| Formula | System | Theory | Remark | Result |
|---|---|---|---|---|
| 2H-WS2 (P63/mmc) with Ge on 2.08% of the S sites (7.7×10²⁰ cm⁻³) | bulk layered crystal, periodic array of neutral dopants, at the undoped r2SCAN+rVV10 lattice, site symmetry 3m | r2SCAN+rVV10 | not checked against measurements; another form is close in energy, and other methods may prefer it | interatomic distance from Ge averaged over its first nearest neighbors (1NN) 2.749 Å; Ge off-centering distance 0.46 Å; spin magnetic moment per dopant atom 1.93 μB; average nearest-neighbor distance of the replaced atom in the undoped crystal 2.409 Å; mean stress-free linear lattice strain 0.112 %; c-axis strain ε_c for an unconstrained cell 0.525 % |
| heavily doped BP (F-43m) with 1.56% substitution of P by Ge ([Ge] = 6.7×10²⁰ cm⁻³) | periodically repeated neutral impurity with -43m point symmetry, at the pure host's r2SCAN lattice constants | r2SCAN | not checked against measurements | interatomic distance from Ge averaged over its first nearest neighbors (1NN) 2.049 Å; Ge off-centering distance 0.00 Å; average nearest-neighbor distance of the replaced atom in the undoped crystal 1.964 Å |